Calculated properties

intermetallic BaPdAlGa [R3m] | LDA | density of states within about 0.2 eV of the Fermi level 0.758 states/eV per atom | mean Fermi velocity 3.779 10⁵ m/s
iron nickel silicide (FeNiSi2) [P4/mmm] | LDA | density of states within about 0.2 eV of the Fermi level 0.727 states/eV per atom | mean Fermi velocity 3.067 10⁵ m/s | spin polarisation near the Fermi level 2.58 % | largest spin moment on one atom 0.382 μB
Si2Te [Cmcm], 2 GPa | SCAN+rVV10 | density of states within about 0.2 eV of the Fermi level 0.119 states/eV per atom
Cd4S2SeTe [R3m], uniaxial [1-100] strain of +1.5% | PBEsol | volume 27.9 Å³/atom
Au3As [Pm-3m] | r²SCAN | lattice constant a 4.890 Å | density 9.454 g/cm³ | mean distance to the nearest neighbour 2.445 Å | mean distance from Au to its 2 nearest neighbours 2.445 Å
Be4IrGa [F-43m] | LDA | hole mass (harmonic mean over directions) 0.234 m_e
intermetallic MnCo4Ga3 [R-3m], -2.4% (0001) biaxial strain | r2SCAN+rVV10 | density of states within about 0.2 eV of the Fermi level 0.513 states/eV per atom | spin polarisation near the Fermi level 35.17 % | largest spin moment on one atom 3.236 μB | energy relative to the unstrained cell 18.04 meV/atom | mean in-plane stress, positive in tension -10.69 GPa
HfGe3O8 [P2/m] | PBEsol | formation energy -2.14 eV/atom
β-Sn [I41/amd], -1% uniaxial strain along [001] | LDA | lowest optical phonon at the zone centre (negative if imaginary) 46.86 cm⁻¹
cesium gold hydride (Cs2AuH5) [I4mm] | MGGAC | hole mass (harmonic mean over directions) 1.705 m_e
Hf2ZrNbN4 [P-6m2] | PBEsol | formation energy -1.70 eV/atom
intermetallic TiMo3 [Cmcm] | HSE06 (remark: doubtful: it includes the strain energy of another functional's geometry) | formation energy -0.07 eV/atom
Ba2SrCa [P4mm] | HSE06 (remark: doubtful: it includes the strain energy of another functional's geometry) | formation energy 0.02 eV/atom
Sc2CS [I-42d] | PBEsol (remark: doubtful) | static dielectric constant 47.1
intermetallic Er2Ni2Al [Immm] | PBEsol | lattice constant a 4.106 Å | lattice constant b 5.276 Å | lattice constant c 8.242 Å | density 8.908 g/cm³ | mean distance to the nearest neighbour 2.618 Å
LiNbO3-type lithium tantalate, -0.8% (10-10) biaxial strain | PET-MAD-S 1.6 (machine-learned potential) | energy relative to the unstrained cell 1.285 meV/atom | mean in-plane stress, positive in tension -2.436 GPa
ScSbO4 [Cmmm] | HSE06 | computed smallest direct gap 3.378 eV | hole mass (harmonic mean over directions) 1.628 m_e
ZnGa2S2Te2 [C2] | r²SCAN | static dielectric constant 10.5
RbAlBrCl5 [P1] | r²SCAN | formation energy -1.56 eV/atom
Zr2TiRh [P4/mmm] | PBEsol (remark: without LO-TO splitting) | highest zone-center phonon frequency 237 cm-1
sodium strontium phosphide (NaSrP) [R-3m] | HSE06 | computed smallest direct gap 1.549 eV
magnesium mercury oxide (Mg5HgO6) [C2/m] | PBEsol | bulk modulus 150 GPa
TiMoS3Te [P3m1], at 4 GPa | r2SCAN+D3(BJ) | net magnetic moment 0.13 μB/atom
gold gallium tin sulfide (AuGaSnS4) [I-4] | vdW-DF-cx | computed band gap 0.87 eV